InGaZnO4 with an amorphous structure, In atom (bonded to 6 O; 3.89 Å from the defect) at an O vacancy holding one H (charge +1; as H on metal; the missing O was bonded to 2 In and 2 Zn; nearest metals Zn at 1.9 Å, In at 2.0 Å, In at 2.4 Å, Zn at 2.5 Å and Zn at 3.8 Å)
functional: r²SCAN
remark: such values missed their lab check, which had only other elements; a learned potential made the glass
¹¹⁵In quadrupole coupling C_Q (eQV_zz/h): 281 MHz
asymmetry parameter of the nuclear quadrupole interaction: 0.34

amorphous phase of In-Ga-Zn-O with 3:1:2 cation stoichiometry, In atom (neighbours O at 2.07, 2.11, 2.11 and 2.16 Å; nearest metal Zn at 3.16 Å; 2.31 Å from the defect) at an O vacancy (charge +2; the missing O was bonded to 3 In and 1 Ga; nearest metals Ga at 2.2 Å, In at 2.3 Å, In at 2.4 Å, In at 2.5 Å and Zn at 3.2 Å)
functional: r²SCAN
remark: such values missed their lab check, which had only other elements; a learned potential made the glass
¹¹⁵In quadrupole coupling C_Q (eQV_zz/h): 388 MHz
asymmetry parameter of the nuclear quadrupole interaction: 0.65

amorphous phase of In-Ga-Zn-O with 10:1:1 cation stoichiometry, In atom (bonded to 6 O; to 5 O without the defect; 3.63 Å from the defect) at an O vacancy holding one H (charge -1; as H on metal; the missing O was bonded to 3 In; nearest metals In at 2.1 Å, In at 2.2 Å, In at 2.4 Å, Ga at 2.9 Å and In at 3.5 Å)
functional: HSE06 on r2SCAN geometries
remark: such values missed their lab check, which had only other elements; a learned potential made the glass; it may ionize in a larger cell; metals trap two of the electrons, and in HSE06 such forms are almost never as stable as charge +1; includes a lasting rearrangement of the glass
¹¹⁵In quadrupole coupling C_Q (eQV_zz/h): 234 MHz

amorphous In-Ga-Zn oxide (In:Ga:Zn = 5:1:6), In atom (bonded to 6 O; 2.61 Å from the defect) at interstitial H (charge -1; as a hydroxyl; nearest metals In at 2.6 Å, In at 2.7 Å, In at 2.7 Å, Zn at 2.8 Å and Ga at 2.9 Å)
functional: HSE06 on r2SCAN geometries
remark: such values missed their lab check, which had only other elements; a learned potential made the glass; metals trap two of the electrons, and in HSE06 such forms are almost never as stable as charge +1; includes a lasting rearrangement of the glass
¹¹⁵In quadrupole coupling C_Q (eQV_zz/h): 145 MHz

amorphous phase of In-Ga-Zn-O with 1:2:1 cation stoichiometry, In atom (bonded to 5 O and 1 H; to 6 O without the defect; 2.17 Å from the defect) at interstitial H (charge -1; as H on metal; nearest metals Zn at 1.6 Å, In at 2.2 Å, Ga at 2.2 Å, Ga at 3.3 Å and Zn at 3.6 Å)
functional: HSE06 on r2SCAN geometries
remark: such values missed their lab check, which had only other elements; a learned potential made the glass; usually not the lowest form at this charge; includes a lasting rearrangement of the glass
¹¹⁵In quadrupole coupling C_Q (eQV_zz/h): 304 MHz

amorphous In-Ga oxide (In:Ga = 1:2), In atom (neighbours O at 2.12, 2.15, 2.19, 2.20 and 2.35 Å; H at 1.97 Å; nearest metal Ga at 3.02 Å; 1.97 Å from the defect) at an O vacancy holding two H (charge 0; as two H on metals; the missing O was bonded to 1 In and 2 Ga; nearest metals Ga at 1.9 Å, In at 2.4 Å, In at 3.1 Å, Ga at 3.3 Å and Ga at 3.4 Å)
functional: r²SCAN
remark: such values missed their lab check, which had only other elements; a learned potential made the glass; includes a lasting rearrangement of the glass
¹¹⁵In quadrupole coupling C_Q (eQV_zz/h): -133 MHz
asymmetry parameter of the nuclear quadrupole interaction: 0.35

In2O3 with an amorphous structure, In atom (bonded to 4 O and 1 H; to 5 O without the defect; 1.86 Å from the defect) at interstitial H (charge -1; as H on metal; nearest metals In at 1.8 Å, In at 1.9 Å, In at 2.8 Å, In at 2.9 Å and In at 3.5 Å)
functional: LAK on r2SCAN geometries
remark: such values missed their lab check, which had only other elements; a learned potential made the glass; usually not the lowest form at this charge
¹¹⁵In quadrupole coupling C_Q (eQV_zz/h): -200 MHz

amorphous phase of In-Ga-Zn-O with 2:2:1 cation stoichiometry, In atom (bonded to 6 O at 2.07 to 2.60 Å), quenched, defect-free, sample ID 3
functional: HSE06 on r2SCAN geometries
remark: such values missed their lab check, which had only other elements; a learned potential made the glass
¹¹⁵In quadrupole coupling C_Q (eQV_zz/h): -172 MHz

amorphous In-Zn-O with In:Zn = 1:5, In atom (bonded to 5 O; 2.27 Å from the defect) at an O vacancy holding one H (charge -1; as H on metal; the missing O was bonded to 1 In and 3 Zn; nearest metals Zn at 1.8 Å, Zn at 2.2 Å, In at 2.3 Å, Zn at 2.5 Å and Zn at 3.1 Å)
functional: HSE06 on r2SCAN geometries
remark: such values missed their lab check, which had only other elements; a learned potential made the glass; it may ionize in a larger cell; metals trap two of the electrons, and in HSE06 such forms are almost never as stable as charge +1
¹¹⁵In quadrupole coupling C_Q (eQV_zz/h): 132 MHz

amorphous phase of In-Ga-Zn-O with 2:1:1 cation stoichiometry, In atom (bonded to 5 O; 3.51 Å from the defect) at an O vacancy (charge 0; the missing O was bonded to 2 In and 2 Zn; nearest metals Zn at 1.6 Å, In at 1.9 Å, In at 2.2 Å, Zn at 2.4 Å and In at 3.5 Å)
functional: r²SCAN
remark: such values missed their lab check, which had only other elements; a learned potential made the glass
¹¹⁵In quadrupole coupling C_Q (eQV_zz/h): -183 MHz
asymmetry parameter of the nuclear quadrupole interaction: 0.61

amorphous phase of In-Ga-Zn-O with 2:1:3 cation stoichiometry, In atom (bonded to 5 O at 2.10 to 2.20 Å), quenched, defect-free, sample ID 2
functional: r²SCAN
remark: such values missed their lab check, which had only other elements; a learned potential made the glass
¹¹⁵In quadrupole coupling C_Q (eQV_zz/h): 239 MHz
asymmetry parameter of the nuclear quadrupole interaction: 0.67

amorphous In-Zn-O with In:Zn = 5:1, In atom (with a share of the trapped electrons; neighbours O at 2.12, 2.15, 2.22 and 2.23 Å; nearest metal In at 3.11 Å; 2.85 Å from the defect) at interstitial H (charge -1; as a hydroxyl; nearest metals In at 2.6 Å, In at 2.7 Å, In at 2.8 Å, In at 2.9 Å and In at 2.9 Å)
functional: LAK on r2SCAN geometries
remark: such values missed their lab check, which had only other elements; a learned potential made the glass; it may ionize in a larger cell; metals trap two of the electrons, and in HSE06 such forms are almost never as stable as charge +1; includes a lasting rearrangement of the glass
¹¹⁵In quadrupole coupling C_Q (eQV_zz/h): 199 MHz
asymmetry parameter of the nuclear quadrupole interaction: 0.66